First-principles data

According to DFT-r2SCAN, an In atom (bonded to 6 O; 3.20 Å from the defect) at interstitial H (charge +1; as a hydroxyl; nearest metals In at 2.5 Å, In at 2.6 Å, In at 2.6 Å, In at 2.9 Å and In at 3.1 Å) in amorphous 10:1:1 indium-gallium-zinc oxide (remark: such values missed their lab check, which had only other elements; a learned potential made the glass) has a quadrupole coupling C_Q of ¹¹⁵In of -137 MHz and a field-gradient asymmetry η of 0.32.
According to LAK on r2SCAN geometries, an In atom (with a share of the trapped electrons; neighbours O at 2.09, 2.10, 2.30 and 2.31 Å; nearest metal In at 2.74 Å; 2.71 Å from the defect) at interstitial H (charge -1; as a hydroxyl; nearest metals Zn at 2.5 Å, In at 2.7 Å, In at 2.7 Å, Zn at 3.1 Å and In at 3.3 Å) in amorphous InGaZnO4 of low density (5.24 g/cm³) (remark: such values missed their lab check, which had only other elements; a learned potential made the glass; it may ionize in a larger cell; metals trap two of the electrons, and in HSE06 such forms are almost never as stable as charge +1; includes a lasting rearrangement of the glass) has a quadrupole coupling C_Q of ¹¹⁵In of -313 MHz and a field-gradient asymmetry η of 0.61.
According to DFT-r2SCAN, an In atom (bonded to 6 O; 3.78 Å from the defect) at an O vacancy holding one H (charge +1; as H on metal; the missing O was bonded to 1 In, 2 Ga and 1 Zn; nearest metals Ga at 1.8 Å, In at 2.0 Å, Ga at 2.5 Å, Zn at 2.6 Å and Ga at 3.7 Å) in amorphous In-Ga-Zn oxide (In:Ga:Zn = 1:2:1) (remark: such values missed their lab check, which had only other elements; a learned potential made the glass) has a quadrupole coupling C_Q of ¹¹⁵In of -411 MHz and a field-gradient asymmetry η of 0.54.
At the DFT-r2SCAN level, an In atom (bonded to 6 O; 3.77 Å from the defect) at an O vacancy holding one H (charge +1; as H on metal; the missing O was bonded to 1 In and 3 Ga; nearest metals Ga at 2.1 Å, Ga at 2.1 Å, In at 2.2 Å, Ga at 2.4 Å and Ga at 3.2 Å) in amorphous indium-gallium oxide (1:2 In:Ga) (remark: such values missed their lab check, which had only other elements; a learned potential made the glass; the sign means little, as η is near 1) shows a quadrupole coupling C_Q of ¹¹⁵In of -240 MHz and a field-gradient asymmetry η of 0.96.
According to DFT-r2SCAN, an In atom (neighbours O at 2.19, 2.19, 2.20, 2.23 and 2.24 Å; H at 1.83 Å; nearest metal Ga at 2.95 Å; 1.83 Å from the defect) at an O vacancy holding one H (charge -1; as H on metal; the missing O was bonded to 3 In; nearest metals In at 1.4 Å, In at 2.1 Å, In at 2.3 Å, Zn at 2.9 Å and Zn at 3.3 Å) in amorphous 4:2:3 indium-gallium-zinc oxide (remark: such values missed their lab check, which had only other elements; a learned potential made the glass; it may ionize in a larger cell; metals trap two of the electrons, and in HSE06 such forms are almost never as stable as charge +1) has a quadrupole coupling C_Q of ¹¹⁵In of -182 MHz and a field-gradient asymmetry η of 0.73.
According to r2SCAN with semicore states, an In atom (bonded to 6 O at 2.13 to 2.27 Å) in amorphous 3:1:2 indium-gallium-zinc oxide (no defects, quench #5) (remark: such values missed their lab check, which had only other elements; a learned potential made the glass) has a quadrupole coupling C_Q of ¹¹⁵In of -103 MHz.
According to DFT-r2SCAN, an In atom (bonded to 6 O; to 5 O without the defect; 3.68 Å from the defect) at an O vacancy holding one H (charge -1; as H on metal; the missing O was bonded to 2 In and 2 Zn; nearest metals Zn at 2.0 Å, Zn at 2.1 Å, In at 2.1 Å, In at 2.3 Å and In at 3.7 Å) in amorphous 5:1:6 indium-gallium-zinc oxide (remark: such values missed their lab check, which had only other elements; a learned potential made the glass; metals trap two of the electrons, and in HSE06 such forms are almost never as stable as charge +1; includes a lasting rearrangement of the glass) has a quadrupole coupling C_Q of ¹¹⁵In of -299 MHz and a field-gradient asymmetry η of 0.54.
At the DFT-r2SCAN level, an In atom (neighbours O at 2.08, 2.10, 2.14, 2.16 and 2.25 Å; nearest metal In at 3.16 Å; 2.79 Å from the defect) at interstitial H (charge +1; as a hydroxyl; nearest metals Zn at 2.4 Å, In at 2.8 Å, Zn at 2.8 Å, Zn at 2.8 Å and In at 2.9 Å) in amorphous In-Zn oxide (In:Zn = 1:5) (remark: such values missed their lab check, which had only other elements; a learned potential made the glass; includes a lasting rearrangement of the glass) shows a quadrupole coupling C_Q of ¹¹⁵In of -224 MHz and a field-gradient asymmetry η of 0.30.
According to LAK on r2SCAN geometries, an In atom (bonded to 5 O; 3.77 Å from the defect) at an O vacancy (charge +2; the missing O was bonded to 1 In, 1 Ga and 1 Zn; nearest metals Ga at 1.9 Å, In at 2.1 Å, Zn at 2.3 Å, Zn at 3.2 Å and Zn at 3.3 Å) in amorphous In-Ga-Zn oxide (In:Ga:Zn = 1:1:4) (remark: such values missed their lab check, which had only other elements; a learned potential made the glass; includes a lasting rearrangement of the glass) has a quadrupole coupling C_Q of ¹¹⁵In of 195 MHz.
At the HSE06 on r2SCAN geometries level, an In atom (bonded to 4 O at 2.03 to 2.15 Å) in amorphous In-Ga-Zn oxide (In:Ga:Zn = 1:1:2) (defect-free, quenched sample 4) (remark: such values missed their lab check, which had only other elements; a learned potential made the glass) shows a quadrupole coupling C_Q of ¹¹⁵In of -263 MHz.
At the DFT-r2SCAN level, an In atom (neighbours O at 2.15, 2.21, 2.22, 2.34 and 2.48 Å; H at 1.86 Å; nearest metal Zn at 3.12 Å; 1.86 Å from the defect) at an O vacancy holding one H (charge +1; as H on metal; the missing O was bonded to 3 In and 1 Zn; nearest metals In at 2.0 Å, In at 2.2 Å, Zn at 2.2 Å, In at 2.7 Å and In at 3.5 Å) in amorphous 5:1:3 indium-gallium-zinc oxide (remark: such values missed their lab check, which had only other elements; a learned potential made the glass; the sign means little, as η is near 1) shows a quadrupole coupling C_Q of ¹¹⁵In of 164 MHz and a field-gradient asymmetry η of 0.98.
According to HSE06 on r2SCAN geometries, an In atom (bonded to 6 O; 3.60 Å from the defect) at interstitial H (charge -1; as a hydroxyl; nearest metals In at 2.6 Å, In at 2.8 Å, In at 2.8 Å, In at 2.9 Å and Ga at 3.0 Å) in amorphous In-Ga oxide (In:Ga = 3:1) (remark: such values missed their lab check, which had only other elements; a learned potential made the glass; the structure isn't a minimum in HSE06; it may ionize in a larger cell; metals trap two of the electrons, and in HSE06 such forms are almost never as stable as charge +1; includes a lasting rearrangement of the glass) has a quadrupole coupling C_Q of ¹¹⁵In of -195 MHz.
According to LAK on r2SCAN geometries, an In atom (bonded to 6 O; 2.91 Å from the defect) at interstitial H (charge +1; as a hydroxyl; nearest metals In at 2.5 Å, Ga at 2.6 Å, In at 2.7 Å, In at 2.7 Å and In at 2.8 Å) in amorphous 3:1:1 indium-gallium-zinc oxide (remark: such values missed their lab check, which had only other elements; a learned potential made the glass) has a quadrupole coupling C_Q of ¹¹⁵In of -268 MHz.
At the HSE06 on r2SCAN geometries level, an In atom (with a share of the trapped electrons; neighbours O at 2.11, 2.20, 2.28 and 2.28 Å; nearest metal In at 2.91 Å; 2.24 Å from the defect) at an O vacancy (charge 0; the missing O was bonded to 4 In; nearest metals In at 1.9 Å, In at 2.2 Å, In at 2.6 Å, In at 2.7 Å and Zn at 3.2 Å) in amorphous 2:1:1 indium-gallium-zinc oxide (remark: such values missed their lab check, which had only other elements; a learned potential made the glass) shows a quadrupole coupling C_Q of ¹¹⁵In of -207 MHz and a field-gradient asymmetry η of 0.35.
At the DFT-r2SCAN level, an In atom (bonded to 4 O and 1 H; to 5 O without the defect; 1.89 Å from the defect) at an O vacancy holding two H (charge +2; as one H on metal and a hydroxyl; the missing O was bonded to 2 In and 2 Zn; nearest metals Zn at 1.9 Å, In at 2.0 Å, In at 2.3 Å, Zn at 3.0 Å and Zn at 3.5 Å) in amorphous indium-zinc oxide (1:2 In:Zn) (remark: such values missed their lab check, which had only other elements; a learned potential made the glass) shows a quadrupole coupling C_Q of ¹¹⁵In of -211 MHz and a field-gradient asymmetry η of 0.70.
At the DFT-r2SCAN level, an In atom (bonded to 4 O; to 5 O without the defect; 2.57 Å from the defect) at an O vacancy (charge 0; the missing O was bonded to 4 In; nearest metals In at 2.1 Å, In at 2.2 Å, In at 2.6 Å, In at 2.7 Å and Zn at 3.3 Å) in amorphous indium-zinc oxide (5:1 In:Zn) (remark: such values missed their lab check, which had only other elements; a learned potential made the glass; the structure isn't a minimum in HSE06) shows a quadrupole coupling C_Q of ¹¹⁵In of 354 MHz and a field-gradient asymmetry η of 0.53.
At the HSE06 on r2SCAN geometries level, an In atom (bonded to 6 O; 3.48 Å from the defect) at interstitial H (charge -1; as a hydroxyl; nearest metals In at 2.6 Å, In at 2.6 Å, Zn at 2.7 Å, In at 2.7 Å and In at 2.9 Å) in amorphous indium-zinc oxide (1:1 In:Zn) (remark: such values missed their lab check, which had only other elements; a learned potential made the glass; it may ionize in a larger cell; metals trap two of the electrons, and in HSE06 such forms are almost never as stable as charge +1) shows a quadrupole coupling C_Q of ¹¹⁵In of 184 MHz.
According to HSE06 on r2SCAN geometries, an In atom (with a share of the trapped electrons; neighbours O at 2.13, 2.16, 2.16, 2.29 and 2.30 Å; nearest metal Zn at 2.89 Å; 2.92 Å from the defect) at an O vacancy holding one H (charge -1; as H on metal; the missing O was bonded to 2 In and 2 Ga; nearest metals In at 2.0 Å, In at 2.3 Å, Ga at 2.3 Å, Ga at 2.3 Å and In at 2.9 Å) in amorphous 3:2:1 indium-gallium-zinc oxide (remark: such values missed their lab check, which had only other elements; a learned potential made the glass; it may ionize in a larger cell; metals trap two of the electrons, and in HSE06 such forms are almost never as stable as charge +1; the sign means little, as η is near 1) has a quadrupole coupling C_Q of ¹¹⁵In of -132 MHz and a field-gradient asymmetry η of 0.93.
According to HSE06 on r2SCAN geometries, an In atom (with a share of the trapped electrons; neighbours O at 2.13, 2.15, 2.16 and 2.44 Å; nearest metal Ga at 2.69 Å; 3.5 Å from the defect) at interstitial H (charge -1; as a hydroxyl; nearest metals Zn at 2.5 Å, In at 2.6 Å, In at 2.6 Å, Zn at 2.9 Å and Ga at 3.0 Å) in amorphous 2:2:1 indium-gallium-zinc oxide (remark: such values missed their lab check, which had only other elements; a learned potential made the glass; metals trap two of the electrons, and in HSE06 such forms are almost never as stable as charge +1; includes a lasting rearrangement of the glass; the sign means little, as η is near 1) has a quadrupole coupling C_Q of ¹¹⁵In of 222 MHz and a field-gradient asymmetry η of 0.94.
According to LAK on r2SCAN geometries, an In atom (bonded to 6 O; 3.19 Å from the defect) at interstitial H (charge +1; as a hydroxyl; nearest metals Zn at 2.7 Å, In at 2.7 Å, In at 2.9 Å, Zn at 3.0 Å and In at 3.2 Å) in amorphous In-Zn oxide (In:Zn = 2:1) (remark: such values missed their lab check, which had only other elements; a learned potential made the glass) has a quadrupole coupling C_Q of ¹¹⁵In of -162 MHz.
At the LAK on r2SCAN geometries level, an In atom (bonded to 5 O; 3.76 Å from the defect) at an O vacancy holding two H (charge +2; as one H on metal and a hydroxyl; the missing O was bonded to 4 In; nearest metals In at 2.1 Å, In at 2.5 Å, In at 2.8 Å, In at 2.9 Å and In at 3.5 Å) in amorphous In2O3 (remark: such values missed their lab check, which had only other elements; a learned potential made the glass) shows a quadrupole coupling C_Q of ¹¹⁵In of 189 MHz.
According to HSE06 on r2SCAN geometries, an In atom (bonded to 6 O; 2.62 Å from the defect) at an O vacancy holding one H (charge +1; as H on metal; the missing O was bonded to 2 In and 2 Zn; nearest metals Zn at 1.8 Å, Zn at 1.9 Å, In at 2.2 Å, In at 2.6 Å and Ga at 3.4 Å) in amorphous 2:1:2 indium-gallium-zinc oxide (remark: such values missed their lab check, which had only other elements; a learned potential made the glass) has a quadrupole coupling C_Q of ¹¹⁵In of 228 MHz.
At the LAK on r2SCAN geometries level, an In atom (with a share of the trapped electrons; neighbours O at 2.12, 2.14, 2.27 and 2.38 Å; nearest metal Zn at 2.61 Å; 5.52 Å from the defect) at interstitial H (charge -1; as a hydroxyl; nearest metals In at 2.3 Å, Zn at 2.4 Å, Zn at 2.6 Å, In at 2.7 Å and Zn at 2.7 Å) in amorphous indium-zinc oxide (1:3 In:Zn) (remark: such values missed their lab check, which had only other elements; a learned potential made the glass; it may ionize in a larger cell; metals trap two of the electrons, and in HSE06 such forms are almost never as stable as charge +1) shows a quadrupole coupling C_Q of ¹¹⁵In of -237 MHz and a field-gradient asymmetry η of 0.65.
At the DFT-r2SCAN level, an In atom (bonded to 5 O; 3.91 Å from the defect) at an O vacancy (charge 0; the missing O was bonded to 2 In, 1 Ga and 1 Zn; nearest metals In at 1.4 Å, Ga at 1.6 Å, In at 2.5 Å, Zn at 2.6 Å and Ga at 3.7 Å) in amorphous 1:3:2 indium-gallium-zinc oxide (remark: such values missed their lab check, which had only other elements; a learned potential made the glass; the sign means little, as η is near 1) shows a quadrupole coupling C_Q of ¹¹⁵In of 263 MHz and a field-gradient asymmetry η of 0.96.